DFT results

We ran r²SCAN on the Sn_{Ta} defect in Aurivillius-phase strontium bismuth tantalum oxide (Cmc21, #36) and found that its Bader charge of the Sn atom (defect charge +1) is 2.62 e and its Bader charge of the Sn atom (defect charge -1) is 2.62 e. We ran r²SCAN+rVV10 on a top Sn atom (originally bonded to 6 F) carrying 4 HCOO (the surface has 4 F fewer) on SnF4(001) (1.65 nm^2 surface supercell) (remark: a state may be metastable) and found that its Bader charge of the Sn atom is 2.64 e, its total Bader charge of the ligands is -2.28 e, its outward displacement of the Sn atom is 1.41 Å, its length of the Sn atom's shortest bond to the surface is 2.06 Å and its number of the Sn atom's remaining bonds to the surface is 2. We ran r²SCAN on Sn on In's site in InAl3P4 (P-43m) (an ordered alloy) and found that its Bader charge of the Sn atom (defect charge +1) is 1.07 e.